With HSE06, we obtain for SrCa4MgO6 (C2/m) an excess enthalpy over a mechanical mixture of C2/m SrCa5O6 and C2/m SrMg5O6 of 39.07 meV atom⁻¹.